Relaxed structures from a DFT study of interstitial H at the Al core of the 90° Shockley partial in AlAs (F-43m)

They can include metastable forms and reference structures, such as a clean host or a free molecule. Learned potentials proposed many of the starting structures, and made any amorphous part.

The defect in the dipole's cell (Al288As288H, charge +3), relaxed in r2SCAN:
577
Lattice="19.6482 -19.728 0.0167 22.0094 19.728 -0.0284 0 0 16.0645" pbc="T T T"
As 10.99 -10.273 0.018
As 17.977 -10.269 0.006
Al 20.299 -9.448 0.005
As 20.34 -6.987 0.01
As 27.229 -7.001 0.007
Al 8.611 -6.16 0.009
Al 15.718 -6.154 0.001
Al 22.659 -6.159 0.007
Al 29.538 -6.212 0.027
As 8.526 -3.688 0.002
As 22.791 -3.697 0.006
As 29.603 -3.747 0.021
Al 18.216 -2.87 0.005
Al 25.115 -2.864 -0.003
As 18.565 -0.425 -0.006
Al 7.96 0.492 0.01
As 35.476 2.831 0.004
As 21.198 2.875 0.001
As 14.429 3.028 0.012
Al 23.531 3.712 -0.003
Al 9.895 3.83 -0.006
Al 16.719 3.774 0.017
As 30.653 6.111 0.036
As 16.765 6.21 0.018
As 23.638 6.17 0.001
Al 12.18 7.016 0.001
Al 19.066 7.01 0.008
Al 25.968 6.982 0.004
Al 32.989 6.963 0
As 12.161 9.443 0
As 26.001 9.448 -0.002
As 19.073 9.459 0.01
Al 14.467 10.231 0.037
Al 21.374 10.283 -0.003
Al 28.327 10.263 0.007
As 21.326 12.744 -0.011
As 28.299 12.735 -0.012
Al 16.724 13.487 -0.002
Al 23.632 13.561 -0.017
Al 30.636 3.629 0.098
As 14.432 12.673 0.079
Al 31.92 -3.019 0.232
Al 14.005 0.635 0.286
As 32.476 -0.61 0.743
Al 11.701 0.639 1.461
As 34.778 -0.617 1.743
As 12.274 -3.594 1.886
As 28.847 -0.475 1.945
Al 24.369 0.427 1.938
Al 39.328 0.434 1.947
As 22.011 19.306 1.943
As 16.982 -16.843 2.001
Al 19.29 -16.011 2.001
As 19.175 -13.556 2.007
As 26.066 -13.51 1.992
Al 14.477 -12.763 2.014
Al 21.48 -12.73 2.005
As 14.476 -10.279 2.012
As 21.451 -10.275 2.009
As 28.339 -10.262 2.008
Al 30.656 -9.51 2.02
Al 9.828 -9.419 2.03
Al 16.812 -9.449 2.016
Al 23.755 -9.444 2.01
As 30.643 -7.082 2.022
As 16.855 -6.977 2.023
As 23.788 -6.99 2.012
As 9.844 -6.918 2.016
Al 19.194 -6.16 2.018
Al 26.097 -6.181 2.011
Al 12.196 -6.089 1.964
As 5.024 -3.688 2.015
As 19.328 -3.696 2.025
As 26.194 -3.722 2.006
Al 35.148 -3.048 2.016
Al 21.672 -2.86 2.01
Al 28.5 -2.932 2.02
Al 7.348 -2.846 2.039
Al 14.723 -2.831 1.996
As 22.013 -0.41 1.991
Al 4.588 0.431 2
Al 17.566 0.416 2.044
As 4.223 2.875 1.983
As 17.783 2.873 2.021
As 24.696 2.875 1.995
As 11.001 2.953 1.952
Al 34.198 3.583 2.015
Al 20.089 3.71 2.017
Al 27.063 3.677 2.003
Al 6.467 3.784 1.958
Al 13.271 3.829 1.995
As 27.143 6.146 2.008
As 34.151 6.08 1.998
As 20.186 6.166 2.016
As 13.31 6.252 2.022
Al 8.712 7.037 1.975
Al 15.625 7.005 2.027
Al 22.496 6.998 2.011
Al 29.487 6.952 2.047
As 15.619 9.442 2.039
As 29.515 9.441 2.016
As 22.524 9.46 2.007
Al 17.918 10.26 2.019
Al 24.841 10.28 2.005
As 17.871 12.711 2.016
As 24.808 12.747 1.995
Al 20.16 13.548 1.999
Al 27.126 13.569 1.998
As 20.04 16.008 1.979
Al 22.324 16.848 1.97
Al 32.935 -6.302 2.128
As 6.971 -0.381 2.056
As 15.287 -0.431 2.076
As 31.767 2.78 2.153
As 32.889 -3.867 2.269
Al 31.077 0.411 2.478
As 11.853 -0.419 3.733
Al 11.199 -2.797 3.947
As 38.119 -0.424 3.896
Al 27.697 0.414 3.901
Al 35.737 0.418 3.875
Al 9.889 3.817 3.946
As 20.438 -16.851 4.01
Al 22.726 -16.01 4.011
As 15.678 -13.564 4.017
As 22.626 -13.561 4.014
Al 18.002 -12.737 4.014
Al 24.914 -12.722 4.012
As 10.993 -10.284 4.029
As 17.979 -10.275 4.019
As 24.883 -10.28 4.018
Al 20.3 -9.452 4.018
Al 27.184 -9.48 4.016
Al 13.317 -9.414 4.015
As 20.341 -6.992 4.022
As 27.184 -7.047 4.021
As 13.341 -6.92 4.002
Al 29.5 -6.333 4.029
Al 22.658 -6.162 4.02
Al 15.702 -6.131 4.032
Al 8.68 -6.04 4.024
As 29.489 -3.917 4.011
As 36.283 -3.772 4.045
As 15.806 -3.66 4.05
As 22.784 -3.703 4.018
As 8.713 -3.504 4.019
Al 3.78 -2.887 4.008
Al 18.195 -2.855 4.034
Al 25.103 -2.879 4.011
As 3.435 -0.429 3.976
As 25.393 -0.424 3.983
Al 1.108 0.425 3.972
Al 20.924 0.423 4.037
As 28.214 2.836 4.034
As 14.344 2.868 3.979
As 21.217 2.874 4.021
As 35.456 2.859 4.002
As 7.578 3.058 3.994
Al 16.649 3.699 4.02
Al 23.547 3.709 4.009
Al 37.795 3.703 3.976
As 9.861 6.245 3.975
As 16.732 6.153 4.03
As 23.653 6.172 4.014
Al 12.166 7.034 4.021
Al 19.039 6.977 4.022
Al 25.982 6.994 4.014
Al 32.991 6.951 4.014
As 19.058 9.431 4.022
As 12.152 9.463 4.026
As 26.024 9.468 4.009
Al 21.36 10.266 4.015
Al 28.353 10.303 4.016
As 21.315 12.727 4.006
As 28.358 12.796 4
Al 16.723 13.5 4.032
Al 23.618 13.549 3.999
As 23.492 16.01 3.982
Al 18.878 16.85 3.977
As 18.577 -0.412 4.096
Al 14.154 0.398 4.061
Al 7.722 0.661 4.136
Al 30.623 3.622 4.149
As 30.649 6.104 4.079
Al 14.471 10.216 4.053
As 14.449 12.648 4.094
Al 31.7 -3.042 4.272
H 9.299 0.473 4.611
As 31.184 -0.625 4.805
Al 10.697 0.627 5.571
As 28.873 -0.62 5.782
As 34.809 -0.481 5.918
Al 39.286 0.422 5.918
As 21.989 19.309 5.94
As 16.956 -16.852 6.015
Al 19.271 -16.019 6.017
As 19.163 -13.562 6.026
As 26.061 -13.503 6.033
Al 14.512 -12.723 6.028
Al 21.471 -12.736 6.024
As 14.491 -10.25 6.022
As 21.442 -10.281 6.029
As 28.339 -10.261 6.023
Al 23.747 -9.454 6.027
Al 30.651 -9.489 6.05
Al 9.829 -9.424 6.035
Al 16.826 -9.441 6.027
As 16.867 -6.977 6.029
As 23.773 -7.004 6.031
As 9.842 -6.925 6.028
Al 19.204 -6.161 6.032
Al 26.083 -6.213 6.033
Al 12.189 -6.085 6.028
As 26.155 -3.763 6.029
As 5 -3.715 6.006
As 19.337 -3.702 6.034
As 12.254 -3.587 6.035
Al 28.464 -3.039 6.009
Al 7.312 -2.853 5.996
Al 21.678 -2.866 6.03
Al 35.125 -2.944 6.034
As 6.736 -0.429 6.048
As 22.025 -0.418 6.044
Al 4.448 0.427 6.017
Al 24.349 0.438 6.013
As 4.211 2.883 6.006
As 17.755 2.867 6.033
As 24.68 2.884 6.026
As 10.991 2.994 5.952
Al 20.075 3.697 6.025
Al 27.034 3.699 6.021
Al 34.277 3.694 6.046
Al 6.461 3.792 6.026
Al 13.311 3.753 5.992
As 13.3 6.192 6.012
As 20.178 6.157 6.029
As 27.133 6.162 6.028
As 34.199 6.158 6.02
Al 8.711 7.033 5.988
Al 15.61 6.983 6.038
Al 22.492 6.987 6.021
As 22.52 9.448 6.021
As 29.511 9.454 6.031
Al 17.914 10.24 6.03
Al 24.837 10.266 6.016
As 17.875 12.688 6.028
As 24.798 12.731 6.005
Al 20.156 13.548 6.011
Al 27.115 13.549 6
As 20.032 16.011 5.99
Al 22.315 16.849 5.985
As 30.641 -7.057 6.057
Al 32.944 -6.294 6.113
Al 14.673 -2.804 6.076
Al 17.396 0.424 6.094
Al 29.475 6.973 6.063
As 15.612 9.424 6.058
As 32.908 -3.856 6.198
As 15.002 -0.355 6.215
As 31.946 2.833 6.171
Al 32.595 0.455 6.486
As 10.191 -0.425 7.728
Al 10.846 -2.831 7.944
Al 27.94 0.419 7.917
Al 35.961 0.397 7.881
As 20.431 -16.853 8.027
Al 22.718 -16.009 8.026
As 15.68 -13.557 8.038
As 22.63 -13.556 8.033
Al 18.003 -12.732 8.037
Al 24.914 -12.693 8.033
As 10.991 -10.274 8.048
As 17.977 -10.269 8.04
As 24.899 -10.25 8.037
Al 27.209 -9.453 8.036
Al 13.322 -9.431 8.036
Al 20.298 -9.448 8.039
As 20.34 -6.987 8.043
As 27.23 -7.002 8.042
As 13.362 -6.948 8.022
Al 8.607 -6.159 8.034
Al 15.717 -6.154 8.041
Al 22.659 -6.159 8.041
As 36.276 -3.796 8.023
As 8.519 -3.689 8.018
As 15.845 -3.693 8.045
As 22.791 -3.697 8.04
Al 3.793 -2.893 8.019
Al 18.212 -2.872 8.047
Al 25.115 -2.865 8.03
As 3.398 -0.44 8.03
As 25.556 -0.42 7.96
As 38.267 -0.435 7.963
Al 1.063 0.419 8.008
Al 20.888 0.423 8.035
Al 7.915 0.467 7.966
As 35.475 2.83 8.037
As 7.635 2.912 7.988
As 21.195 2.872 8.039
As 28.245 2.857 8.006
As 14.415 3.011 8.03
Al 23.528 3.71 8.032
Al 37.797 3.709 8.01
Al 9.879 3.823 7.963
Al 16.707 3.763 8.041
As 9.861 6.245 7.988
As 16.758 6.2 8.047
As 23.636 6.168 8.035
Al 12.175 7.008 8.017
Al 19.059 7.003 8.038
Al 25.967 6.979 8.037
Al 32.99 6.962 8.031
As 12.159 9.437 8.027
As 25.999 9.444 8.03
As 19.067 9.452 8.041
Al 21.368 10.276 8.028
Al 28.326 10.26 8.038
As 21.318 12.736 8.021
As 28.296 12.731 8.016
Al 16.722 13.485 8.03
Al 23.623 13.551 8.013
As 23.498 16.013 7.995
Al 18.881 16.828 8.003
Al 29.538 -6.212 8.06
As 29.604 -3.747 8.053
As 18.554 -0.426 8.065
Al 30.637 3.629 8.13
As 30.653 6.111 8.068
Al 14.465 10.228 8.065
As 14.431 12.67 8.11
Al 31.921 -3.019 8.264
Al 13.991 0.616 8.302
As 32.478 -0.611 8.775
Al 11.644 0.671 9.376
As 34.779 -0.619 9.776
As 12.239 -3.552 9.925
As 11.003 2.978 9.932
As 16.979 -16.844 10.037
Al 19.286 -16.011 10.038
As 19.173 -13.557 10.042
As 26.072 -13.524 10.027
Al 14.476 -12.764 10.047
Al 21.478 -12.729 10.04
As 14.475 -10.28 10.045
As 21.451 -10.275 10.043
As 28.342 -10.278 10.042
Al 16.812 -9.451 10.05
Al 30.656 -9.515 10.048
Al 23.755 -9.444 10.046
As 23.789 -6.991 10.046
As 9.841 -6.922 10.041
Al 26.098 -6.183 10.045
Al 12.184 -6.064 9.999
As 5.004 -3.706 10.039
As 26.196 -3.724 10.038
Al 35.148 -3.05 10.048
Al 21.672 -2.863 10.045
Al 14.697 -2.835 10.036
As 28.849 -0.476 9.976
As 6.914 -0.433 10
As 22.016 -0.413 10.032
Al 4.532 0.427 10.007
Al 24.371 0.426 9.974
Al 39.318 0.432 9.991
As 4.231 2.876 10.013
As 24.696 2.874 10.029
Al 34.197 3.583 10.048
Al 27.063 3.676 10.036
Al 6.484 3.77 9.968
Al 13.273 3.843 10.004
As 27.142 6.145 10.041
As 34.15 6.08 10.03
As 20.177 6.161 10.048
As 13.308 6.262 10.044
Al 8.72 7.017 10.005
Al 22.489 6.993 10.043
As 29.514 9.439 10.048
As 22.518 9.454 10.039
Al 24.835 10.272 10.036
As 17.869 12.71 10.049
As 24.798 12.738 10.025
Al 20.158 13.546 10.031
Al 27.116 13.553 10.025
As 20.036 16.005 10.013
Al 22.319 16.844 10.004
As 21.997 19.302 9.999
Al 9.828 -9.421 10.059
As 30.643 -7.086 10.053
As 16.855 -6.979 10.059
Al 19.195 -6.163 10.053
As 19.329 -3.7 10.062
Al 7.331 -2.896 10.053
Al 28.502 -2.933 10.052
Al 17.508 0.416 10.102
As 17.762 2.869 10.055
Al 20.075 3.704 10.051
Al 15.624 7.007 10.054
Al 29.487 6.951 10.079
As 15.618 9.443 10.07
Al 17.916 10.259 10.051
Al 32.934 -6.304 10.159
As 15.2 -0.425 10.151
As 31.767 2.78 10.185
As 32.889 -3.87 10.301
Al 31.079 0.411 10.51
As 11.524 -0.331 11.774
As 38.115 -0.425 11.939
Al 27.701 0.414 11.932
Al 35.734 0.417 11.911
As 20.448 -16.851 12.043
Al 22.736 -16.011 12.041
As 15.677 -13.565 12.049
As 22.63 -13.563 12.047
Al 18.001 -12.738 12.048
Al 24.92 -12.729 12.044
Al 27.188 -9.488 12.048
Al 13.314 -9.411 12.044
As 13.337 -6.913 12.028
As 29.49 -3.919 12.044
As 22.787 -3.706 12.049
As 8.689 -3.545 12.038
Al 3.786 -2.893 12.041
Al 25.105 -2.88 12.043
Al 11.136 -2.786 11.989
As 3.459 -0.431 12.024
As 25.399 -0.425 12.014
Al 1.12 0.425 12.016
Al 7.565 0.647 12.018
As 14.309 2.887 12.012
As 35.454 2.859 12.036
As 7.627 3.027 12.017
Al 23.542 3.707 12.041
Al 37.793 3.702 12.011
Al 9.945 3.782 11.962
As 9.869 6.214 12.013
As 23.648 6.17 12.046
Al 12.168 7.033 12.049
Al 25.978 6.99 12.046
Al 32.99 6.951 12.046
As 26.019 9.463 12.041
Al 21.359 10.265 12.047
Al 28.348 10.294 12.048
As 21.315 12.726 12.039
As 28.348 12.785 12.03
Al 23.619 13.548 12.031
As 23.496 16.01 12.014
Al 18.878 16.849 12.012
As 10.992 -10.283 12.061
As 17.98 -10.277 12.052
As 24.887 -10.286 12.05
Al 20.3 -9.454 12.051
As 27.186 -7.053 12.053
As 20.343 -6.995 12.054
Al 29.5 -6.336 12.06
Al 22.66 -6.163 12.052
Al 8.671 -6.07 12.051
Al 15.7 -6.132 12.065
As 36.283 -3.773 12.079
As 15.799 -3.66 12.082
Al 18.189 -2.858 12.067
As 18.558 -0.413 12.128
Al 13.995 0.434 12.092
Al 20.913 0.422 12.068
As 28.215 2.836 12.066
As 21.209 2.872 12.052
Al 16.634 3.698 12.052
As 30.649 6.105 12.111
As 16.724 6.152 12.062
Al 19.034 6.975 12.054
As 19.056 9.43 12.054
As 12.15 9.46 12.057
Al 14.47 10.215 12.085
As 14.447 12.646 12.126
Al 16.723 13.499 12.065
Al 30.623 3.622 12.181
Al 31.7 -3.044 12.304
As 31.185 -0.626 12.836
As 28.874 -0.621 13.813
Al 10.989 0.651 13.896
As 16.961 -16.851 14.047
Al 19.276 -16.02 14.049
As 14.491 -10.252 14.049
As 5.014 -3.704 14.042
Al 28.465 -3.04 14.041
Al 7.34 -2.888 14.027
As 34.805 -0.482 13.952
Al 4.538 0.434 14.03
Al 24.353 0.438 14.04
Al 39.294 0.423 13.953
As 4.239 2.881 14.032
As 11.015 3.031 14.03
Al 13.343 3.796 14.047
Al 8.723 7.022 14.025
Al 24.838 10.27 14.049
As 24.803 12.737 14.038
Al 20.161 13.552 14.044
Al 27.122 13.553 14.035
As 20.038 16.015 14.023
Al 22.324 16.852 14.02
As 22.003 19.311 13.981
As 19.165 -13.563 14.058
As 26.075 -13.518 14.059
Al 14.511 -12.724 14.058
Al 21.472 -12.738 14.057
As 21.443 -10.283 14.061
As 28.344 -10.271 14.055
Al 23.747 -9.455 14.056
Al 30.653 -9.491 14.084
Al 9.828 -9.427 14.069
Al 16.825 -9.443 14.058
As 30.642 -7.059 14.09
As 16.869 -6.98 14.058
As 23.774 -7.005 14.062
As 9.838 -6.928 14.062
Al 32.944 -6.295 14.146
Al 19.205 -6.164 14.061
Al 26.083 -6.213 14.063
Al 12.184 -6.087 14.054
As 26.156 -3.764 14.06
As 19.34 -3.706 14.06
As 12.239 -3.582 14.054
Al 21.681 -2.867 14.059
Al 35.124 -2.945 14.067
Al 14.659 -2.802 14.102
As 6.913 -0.42 14.057
As 22.031 -0.42 14.065
Al 17.359 0.431 14.11
As 17.744 2.871 14.063
As 24.68 2.884 14.055
Al 20.069 3.698 14.055
Al 27.034 3.699 14.052
Al 34.275 3.695 14.079
Al 6.491 3.777 14.067
As 13.306 6.224 14.051
As 20.175 6.158 14.06
As 27.133 6.162 14.06
As 34.197 6.159 14.053
Al 15.62 6.996 14.074
Al 22.491 6.988 14.053
Al 29.475 6.972 14.095
As 15.616 9.434 14.091
As 22.521 9.451 14.053
As 29.509 9.453 14.063
Al 17.919 10.246 14.063
As 17.879 12.693 14.061
As 32.908 -3.858 14.231
As 14.931 -0.34 14.218
As 31.945 2.833 14.204
Al 32.593 0.454 14.519
As 10.225 -0.455 15.895
Al 27.94 0.419 15.949
Al 35.96 0.398 15.911
As 13.365 -6.956 16.043
Al 10.867 -2.872 15.999
As 25.556 -0.419 15.99
As 38.266 -0.435 15.992
Al 1.113 0.422 16.029
Al 20.895 0.425 16.048
As 7.648 2.926 16.045
As 28.244 2.857 16.038
Al 37.798 3.71 16.041
As 9.867 6.25 16.036
As 23.515 16.025 16.029
Al 18.883 16.829 16.035
As 20.443 -16.853 16.053
Al 22.731 -16.013 16.058
As 15.68 -13.557 16.069
As 22.635 -13.559 16.061
Al 18.003 -12.731 16.069
Al 24.918 -12.694 16.059
As 24.901 -10.251 16.064
Al 27.209 -9.45 16.063
Al 13.323 -9.436 16.063
As 36.278 -3.795 16.055
As 15.85 -3.692 16.061
Al 3.814 -2.884 16.06
As 3.479 -0.424 16.052
